Computed values

According to HISS+SOC, Sc6CuTeSe [P-62c] (remark: doubtful: it includes the strain energy of another functional's geometry) has an energy relative to the P-6 order of 4.516 meV/atom.

According to DFT-HSE06, Zr3PtPdNiAl3 [P-62c] (remark: doubtful: it includes the strain energy of another functional's geometry) has an energy relative to the P-6 order of -3.978 meV/atom.

At the vdW-DF2 level, Zr3PtNiAgAl3 [P-62m] (remark: doubtful: it includes the strain energy of another functional's geometry) shows an energy relative to the P-6 order of -1.188 meV/atom.

According to SCAN+rVV10, Sc3RuCoAl3Ga [Pm] (67% unlike-species pairs, Pm ordering) (remark: doubtful: it includes the strain energy of another functional's geometry) has an energy relative to the P-6 order of 28.94 meV/atom.

According to OFR2, Zr6IrBiSb [P-62m] (remark: doubtful: it includes the strain energy of another functional's geometry) has an energy relative to the P-6 order of 0.674 meV/atom.